Simulation summary

Q: What does transition-state theory with Eckart tunneling on PBE0-D3(BJ)//ωB97X-D3(BJ) give for the gas-phase reaction between SiF$_{4}$ and SiH$_{2}$ yielding the insertion product SiH$_{2}$FSiF$_{3}$ (remark: the same calculation in ωB97M-V missed its lab check on rates; may be far slower at low pressure)?
A: The log10 of the high-pressure-limit rate constant (cm³ molecule⁻¹ s⁻¹) at 100 °C is -13.4, the log10 of the high-pressure-limit rate constant (cm³ molecule⁻¹ s⁻¹) at 200 °C is -13.3, the log10 of the high-pressure-limit rate constant (cm³ molecule⁻¹ s⁻¹) at 300 °C is -13.1 and the log10 of the high-pressure-limit rate constant (cm³ molecule⁻¹ s⁻¹) at 400 °C is -13.0.

Q: What does transition-state theory with Eckart tunneling on r2SCAN-D4//ωB97X-D3(BJ) give for the gas-phase reaction Hf(CH3O)3Cp + Si(OH)2(OSiH3)2 → Hf(OSi(OH)(OSiH3)2)(CH3O)2Cp + CH3OH (second reactant: a molecular model of a geminal silanol; surface modeled: silica) (remark: not checked against measurements; overstated, as the saddle lies below the reactants)?
A: The log10 of the high-pressure-limit rate constant (cm³ molecule⁻¹ s⁻¹) at 100 °C is -12.6, the log10 of the high-pressure-limit rate constant (cm³ molecule⁻¹ s⁻¹) at 200 °C is -13.9, the log10 of the high-pressure-limit rate constant (cm³ molecule⁻¹ s⁻¹) at 300 °C is -14.7 and the log10 of the high-pressure-limit rate constant (cm³ molecule⁻¹ s⁻¹) at 400 °C is -15.2.

Q: What does transition-state theory with Eckart tunneling on r2SCAN-D4//ωB97X-D3(BJ) give for the reaction of SnCl$_{2}$ with SiH$_{4}$ to form Sn(SiH$_{3}$)Cl and HCl in the gas phase (remark: not checked against measurements)?
A: The log10 of the high-pressure-limit rate constant (cm³ molecule⁻¹ s⁻¹) at 100 °C is -29.1, the log10 of the high-pressure-limit rate constant (cm³ molecule⁻¹ s⁻¹) at 200 °C is -25.5, the log10 of the high-pressure-limit rate constant (cm³ molecule⁻¹ s⁻¹) at 300 °C is -23.2 and the log10 of the high-pressure-limit rate constant (cm³ molecule⁻¹ s⁻¹) at 400 °C is -21.5.

Q: What does transition-state theory with Eckart tunneling on ωB97M-V//ωB97X-D3(BJ) give for the gas-phase proton-transfer reaction Zn(C$_{2}$H$_{5}$)$_{2}$ + HI → Zn(C$_{2}$H$_{5}$)I + C$_{2}$H$_{6}$ (remark: this method missed its lab check on rates)?
A: The log10 of the high-pressure-limit rate constant (cm³ molecule⁻¹ s⁻¹) at 100 °C is -16.7, the log10 of the high-pressure-limit rate constant (cm³ molecule⁻¹ s⁻¹) at 200 °C is -16.0, the log10 of the high-pressure-limit rate constant (cm³ molecule⁻¹ s⁻¹) at 300 °C is -15.5 and the log10 of the high-pressure-limit rate constant (cm³ molecule⁻¹ s⁻¹) at 400 °C is -15.2.

Task: estimate the transition-state theory with Eckart tunneling on ωB97M-V//ωB97X-D3(BJ) result for WCl$_{5}$ + (CH$_{3}$)$_{3}$CNH$_{2}$ → W((CH$_{3}$)$_{3}$CNH)Cl$_{4}$ + HCl (protonolysis, gas phase) (remark: this method missed its lab check on rates; strong spin-orbit coupling is left out).
Answer: log10 of the high-pressure-limit rate constant (cm³ molecule⁻¹ s⁻¹) at 100 °C -17.2, log10 of the high-pressure-limit rate constant (cm³ molecule⁻¹ s⁻¹) at 200 °C -16.8, log10 of the high-pressure-limit rate constant (cm³ molecule⁻¹ s⁻¹) at 300 °C -16.4 and log10 of the high-pressure-limit rate constant (cm³ molecule⁻¹ s⁻¹) at 400 °C -16.2

Q: What does transition-state theory with Eckart tunneling on PBE0-D3(BJ)//ωB97X-D3(BJ) give for the gas-phase reaction Al(CH3)3 + Si(OH)2(OSiH3)2 → Al(OSi(OH)(OSiH3)2)(CH3)2 + CH4 (second reactant: a molecular model of a geminal silanol; surface modeled: silica) (remark: not checked against measurements; overstated, as the saddle lies below the reactants)?
A: The log10 of the high-pressure-limit rate constant (cm³ molecule⁻¹ s⁻¹) at 100 °C is -10.8, the log10 of the high-pressure-limit rate constant (cm³ molecule⁻¹ s⁻¹) at 200 °C is -11.7, the log10 of the high-pressure-limit rate constant (cm³ molecule⁻¹ s⁻¹) at 300 °C is -12.4 and the log10 of the high-pressure-limit rate constant (cm³ molecule⁻¹ s⁻¹) at 400 °C is -12.8.

Task: estimate the transition-state theory with Eckart tunneling on PBE0-D3(BJ)//ωB97X-D3(BJ) result for the gas-phase ligand exchange MoCp(CO)2(NO) + AlH3 → MoH(CO)2(NO) + AlH2Cp (remark: not checked against measurements; in ωB97M-V at 300 °C it's limited by the products' separation, so only an upper bound; one step's saddle wasn't found in DFT).
Answer: log10 of the high-pressure-limit rate constant (cm³ molecule⁻¹ s⁻¹) at 100 °C -37.9, log10 of the high-pressure-limit rate constant (cm³ molecule⁻¹ s⁻¹) at 200 °C -31.3, log10 of the high-pressure-limit rate constant (cm³ molecule⁻¹ s⁻¹) at 300 °C -26.9 and log10 of the high-pressure-limit rate constant (cm³ molecule⁻¹ s⁻¹) at 400 °C -23.8

Task: estimate the transition-state theory with Eckart tunneling on PW6B95-D3(BJ)//ωB97X-D3(BJ) result for the gas-phase silylation Ti(N(CH3)2)3Cp + Si2H6 → Ti(N(CH3)2)2(SiH3)Cp + SiH3N(CH3)2 (remark: not checked against measurements).
Answer: log10 of the high-pressure-limit rate constant (cm³ molecule⁻¹ s⁻¹) at 100 °C -32.0, log10 of the high-pressure-limit rate constant (cm³ molecule⁻¹ s⁻¹) at 200 °C -29.0, log10 of the high-pressure-limit rate constant (cm³ molecule⁻¹ s⁻¹) at 300 °C -27.0 and log10 of the high-pressure-limit rate constant (cm³ molecule⁻¹ s⁻¹) at 400 °C -25.6

Q: What does transition-state theory with Eckart tunneling on r2SCAN-D4//ωB97X-D3(BJ) give for the gas-phase reaction Hf(CH3O)3Cp + HOSiH2OSiH2OH → Hf(OSiH2OSiH2OH)(CH3O)3 + CpH (path: direct proton transfer from the second OH; second reactant: a molecular model of a pair of neighbouring silanols; surface modeled: silica) (remark: not checked against measurements)?
A: The log10 of the high-pressure-limit rate constant (cm³ molecule⁻¹ s⁻¹) at 100 °C is -15.5, the log10 of the high-pressure-limit rate constant (cm³ molecule⁻¹ s⁻¹) at 200 °C is -16.0, the log10 of the high-pressure-limit rate constant (cm³ molecule⁻¹ s⁻¹) at 300 °C is -16.3 and the log10 of the high-pressure-limit rate constant (cm³ molecule⁻¹ s⁻¹) at 400 °C is -16.4.

Q: What does transition-state theory with Eckart tunneling on PBE0-D3(BJ)//ωB97X-D3(BJ) give for the gas-phase protolysis Al(CH3)2Cl + HCl → Al(CH3)Cl2 + CH4 (remark: the same calculation in ωB97M-V missed its lab check on rates)?
A: The log10 of the high-pressure-limit rate constant (cm³ molecule⁻¹ s⁻¹) at 100 °C is -12.7, the log10 of the high-pressure-limit rate constant (cm³ molecule⁻¹ s⁻¹) at 200 °C is -12.8, the log10 of the high-pressure-limit rate constant (cm³ molecule⁻¹ s⁻¹) at 300 °C is -12.8 and the log10 of the high-pressure-limit rate constant (cm³ molecule⁻¹ s⁻¹) at 400 °C is -12.7.

Q: What does transition-state theory with Eckart tunneling on PBE0-D3(BJ)//ωB97X-D3(BJ) give for the gas-phase reaction CoCp(CO) + Si(NH2)(OSiH3)3 → CoH(NHSi(OSiH3)3)Cp(CO) (second reactant: a molecular model of an amino group on oxide; surface modeled: silicon oxynitride) (remark: not checked against measurements; needs a change of spin, so may be far slower)?
A: The log10(k$_{∞}$/cm³ molecule⁻¹ s⁻¹) at 100 °C on the singlet surface is -29.0, the log10(k$_{∞}$/cm³ molecule⁻¹ s⁻¹) at 200 °C on the singlet surface is -26.7, the log10(k$_{∞}$/cm³ molecule⁻¹ s⁻¹) at 300 °C on the singlet surface is -25.2 and the log10(k$_{∞}$/cm³ molecule⁻¹ s⁻¹) at 400 °C on the singlet surface is -24.1.

Q: What does transition-state theory with Eckart tunneling on PW6B95-D3(BJ)//ωB97X-D3(BJ) give for the gas-phase abstraction Al(CH3CH(CH3)O)(CH3)2 + OH → Al(CH3CH(CH3)O)(CH2)(CH3) + H2O (remark: in ωB97M-V at 300 °C it's limited by collisions, so only an upper bound; overstated, as the saddle lies below the reactants; the pair may be trapped as a complex)?
A: The log10 of the high-pressure-limit rate constant (cm³ molecule⁻¹ s⁻¹) at 100 °C is -9.2, the log10 of the high-pressure-limit rate constant (cm³ molecule⁻¹ s⁻¹) at 200 °C is -9.2, the log10 of the high-pressure-limit rate constant (cm³ molecule⁻¹ s⁻¹) at 300 °C is -9.1 and the log10 of the high-pressure-limit rate constant (cm³ molecule⁻¹ s⁻¹) at 400 °C is -9.1.

Task: estimate the transition-state theory with Eckart tunneling on PBE0-D3(BJ)//ωB97X-D3(BJ) result for the gas-phase ligand exchange Ru(C2H5)Cp(CO)2 + Si2H6 → RuHCp(CO)2 + CH3CH2SiH2SiH3 (remark: not checked against measurements; part of the path wasn't followed, so the barrier may be higher).
Answer: log10 of the high-pressure-limit rate constant (cm³ molecule⁻¹ s⁻¹) at 100 °C -37.6, log10 of the high-pressure-limit rate constant (cm³ molecule⁻¹ s⁻¹) at 200 °C -32.8, log10 of the high-pressure-limit rate constant (cm³ molecule⁻¹ s⁻¹) at 300 °C -29.6 and log10 of the high-pressure-limit rate constant (cm³ molecule⁻¹ s⁻¹) at 400 °C -27.4

Task: estimate the transition-state theory with Eckart tunneling on PW6B95-D3(BJ)//ωB97X-D3(BJ) result for Ta(CH$_{3}$)$_{3}$Cl$_{2}$ + Si$_{2}$H$_{6}$ → TaH(CH$_{3}$)$_{3}$Cl + SiH$_{3}$SiH$_{2}$Cl (gas-phase ligand exchange) (remark: not checked against measurements).
Answer: log10 of the high-pressure-limit rate constant (cm³ molecule⁻¹ s⁻¹) at 100 °C -29.2, log10 of the high-pressure-limit rate constant (cm³ molecule⁻¹ s⁻¹) at 200 °C -26.0, log10 of the high-pressure-limit rate constant (cm³ molecule⁻¹ s⁻¹) at 300 °C -24.0 and log10 of the high-pressure-limit rate constant (cm³ molecule⁻¹ s⁻¹) at 400 °C -22.5

Q: What does transition-state theory with Eckart tunneling on PW6B95-D3(BJ)//ωB97X-D3(BJ) give for the gas-phase reaction Si(CH3)3(N(CH3)2) + HOSiH2OSiH2OH → Si(CH3)3(OSiH2OSiH2OH) + HN(CH3)2 (second reactant: a molecular model of a pair of neighbouring silanols; surface modeled: silica) (remark: not checked against measurements; a proton relay through the neighboring OH wasn't searched, and can be far lower; part of the path wasn't followed, so the barrier may be higher)?
A: The log10 of the high-pressure-limit rate constant (cm³ molecule⁻¹ s⁻¹) at 100 °C is -21.2, the log10 of the high-pressure-limit rate constant (cm³ molecule⁻¹ s⁻¹) at 200 °C is -20.4, the log10 of the high-pressure-limit rate constant (cm³ molecule⁻¹ s⁻¹) at 300 °C is -19.9 and the log10 of the high-pressure-limit rate constant (cm³ molecule⁻¹ s⁻¹) at 400 °C is -19.6.

Q: What does transition-state theory with Eckart tunneling on r2SCAN-D4//ωB97X-D3(BJ) give for the gas-phase reaction Hf(CH3O)(MeCp)2(CH3) + Si(OH)(NH2)3 → Hf(OSi(NH2)3)(CH3O)(MeCp)(CH3) + MeCpH (second reactant: a molecular model of a silanol on nitride; surface modeled: silicon nitride; MeCpH: 1-methylcyclopentadiene) (remark: not checked against measurements)?
A: The log10 of the high-pressure-limit rate constant (cm³ molecule⁻¹ s⁻¹) at 100 °C is -20.5, the log10 of the high-pressure-limit rate constant (cm³ molecule⁻¹ s⁻¹) at 200 °C is -19.8, the log10 of the high-pressure-limit rate constant (cm³ molecule⁻¹ s⁻¹) at 300 °C is -19.3 and the log10 of the high-pressure-limit rate constant (cm³ molecule⁻¹ s⁻¹) at 400 °C is -18.9.

Task: estimate the transition-state theory with Eckart tunneling on PBE0-D3(BJ)//ωB97X-D3(BJ) result for the gas-phase reaction SiCl(CH3)3 + HOSiH2OSiH2OH → Si(CH3)3(OSiH2OSiH2OH) + HCl (second reactant: a molecular model of a pair of neighbouring silanols; surface modeled: silica) (remark: not checked against measurements; a proton relay through the neighboring OH wasn't searched, and can be far lower).
Answer: log10 of the high-pressure-limit rate constant (cm³ molecule⁻¹ s⁻¹) at 100 °C -28.2, log10 of the high-pressure-limit rate constant (cm³ molecule⁻¹ s⁻¹) at 200 °C -25.7, log10 of the high-pressure-limit rate constant (cm³ molecule⁻¹ s⁻¹) at 300 °C -24.1 and log10 of the high-pressure-limit rate constant (cm³ molecule⁻¹ s⁻¹) at 400 °C -22.9

Q: What does transition-state theory with Eckart tunneling on ωB97M-V//ωB97X-D3(BJ) give for the gas-phase silylation CuI + Si2H6 → Cu(SiH3) + SiH3I (remark: not checked against measurements; overstated, as the saddle lies below the reactants)?
A: The log10 of the high-pressure-limit rate constant (cm³ molecule⁻¹ s⁻¹) at 100 °C is -14.0, the log10 of the high-pressure-limit rate constant (cm³ molecule⁻¹ s⁻¹) at 200 °C is -13.8, the log10 of the high-pressure-limit rate constant (cm³ molecule⁻¹ s⁻¹) at 300 °C is -13.6 and the log10 of the high-pressure-limit rate constant (cm³ molecule⁻¹ s⁻¹) at 400 °C is -13.5.

Task: estimate the transition-state theory with Eckart tunneling on PW6B95-D3(BJ)//ωB97X-D3(BJ) result for the gas-phase protolysis SiCl(CH3)3 + HCl → SiCl2(CH3)2 + CH4 (remark: the same calculation in ωB97M-V missed its lab check on rates).
Answer: log10 of the high-pressure-limit rate constant (cm³ molecule⁻¹ s⁻¹) at 100 °C -34.1, log10 of the high-pressure-limit rate constant (cm³ molecule⁻¹ s⁻¹) at 200 °C -29.7, log10 of the high-pressure-limit rate constant (cm³ molecule⁻¹ s⁻¹) at 300 °C -26.8 and log10 of the high-pressure-limit rate constant (cm³ molecule⁻¹ s⁻¹) at 400 °C -24.8

Task: estimate the transition-state theory with Eckart tunneling on r2SCAN-D4//ωB97X-D3(BJ) result for the gas-phase reaction MoOF4 + Si(OOH)(OSiH3)3 → MoO(OOSi(OSiH3)3)F3 + HF (second reactant: a molecular model of a hydroperoxide; surface modeled: silica) (remark: not checked against measurements; another of the model's groups binds in the highest saddle, which may lie too low).
Answer: log10 of the high-pressure-limit rate constant (cm³ molecule⁻¹ s⁻¹) at 100 °C -18.9, log10 of the high-pressure-limit rate constant (cm³ molecule⁻¹ s⁻¹) at 200 °C -18.5, log10 of the high-pressure-limit rate constant (cm³ molecule⁻¹ s⁻¹) at 300 °C -18.2 and log10 of the high-pressure-limit rate constant (cm³ molecule⁻¹ s⁻¹) at 400 °C -17.9

Q: What does transition-state theory with Eckart tunneling on PW6B95-D3(BJ)//ωB97X-D3(BJ) give for the reaction of TiF$_{4}$ with SiHCl$_{3}$ to form Ti(SiCl$_{3}$)F$_{3}$ and HF in the gas phase (remark: not checked against measurements)?
A: The log10 of the high-pressure-limit rate constant (cm³ molecule⁻¹ s⁻¹) at 100 °C is -43.9, the log10 of the high-pressure-limit rate constant (cm³ molecule⁻¹ s⁻¹) at 200 °C is -37.7, the log10 of the high-pressure-limit rate constant (cm³ molecule⁻¹ s⁻¹) at 300 °C is -33.5 and the log10 of the high-pressure-limit rate constant (cm³ molecule⁻¹ s⁻¹) at 400 °C is -30.6.

Q: What does transition-state theory with Eckart tunneling on ωB97M-V//ωB97X-D3(BJ) give for the gas-phase ligand exchange Cu(iPr-amd) + Al(CH3)2Cl → CuCl + Al(iPr-amd)(CH3)2 (iPr-amd: N,N'-diisopropylacetamidinate) (remark: not checked against measurements; in ωB97M-V at 300 °C it's limited by collisions, so only an upper bound; overstated, as the saddle lies below the reactants; the pair may be trapped as a complex)?
A: The log10 of the high-pressure-limit rate constant (cm³ molecule⁻¹ s⁻¹) at 100 °C is -9.6, the log10 of the high-pressure-limit rate constant (cm³ molecule⁻¹ s⁻¹) at 200 °C is -9.5, the log10 of the high-pressure-limit rate constant (cm³ molecule⁻¹ s⁻¹) at 300 °C is -9.5 and the log10 of the high-pressure-limit rate constant (cm³ molecule⁻¹ s⁻¹) at 400 °C is -9.4.

Task: estimate the transition-state theory with Eckart tunneling on ωB97M-V//ωB97X-D3(BJ) result for Rh(CH$_{2}$CHCH$_{2}$)$_{3}$ + AlI$_{3}$ → Rh(CH$_{2}$CHCH$_{2}$)$_{2}$I + Al(CH$_{2}$CHCH$_{2}$)I$_{2}$ (gas-phase ligand exchange) (remark: not checked against measurements; overstated, as the saddle lies below the reactants).
Answer: log10 of the high-pressure-limit rate constant (cm³ molecule⁻¹ s⁻¹) at 100 °C -13.4, log10 of the high-pressure-limit rate constant (cm³ molecule⁻¹ s⁻¹) at 200 °C -12.4, log10 of the high-pressure-limit rate constant (cm³ molecule⁻¹ s⁻¹) at 300 °C -12.7 and log10 of the high-pressure-limit rate constant (cm³ molecule⁻¹ s⁻¹) at 400 °C -13.3

Q: What does transition-state theory with Eckart tunneling on PBE0-D3(BJ)//ωB97X-D3(BJ) give for the gas-phase abstraction SiHF3 + H → SiF3 + H2?
A: The log10 of the high-pressure-limit rate constant (cm³ molecule⁻¹ s⁻¹) at 100 °C is -12.4, the log10 of the high-pressure-limit rate constant (cm³ molecule⁻¹ s⁻¹) at 200 °C is -12.0, the log10 of the high-pressure-limit rate constant (cm³ molecule⁻¹ s⁻¹) at 300 °C is -11.7 and the log10 of the high-pressure-limit rate constant (cm³ molecule⁻¹ s⁻¹) at 400 °C is -11.4.